First-principles data

| formula | case | method | remark | charge state stable throughout the band gap of In₀.₅Ga₀.₅As [e] |
|---|---|---|---|---|
| C_As point defect close to the Al₂O₃/In₀.₅Ga₀.₅As(001) interface, As-terminated on the In₀.₅Ga₀.₅As side | 3.8 Å into the In0.5Ga0.5As from interface 1, the upper As-terminated (001) face of In0.5Ga0.5As against Al2O3 | hybrid DFT (HSE06) | one site in one model; shallow levels aren't counted | -1 |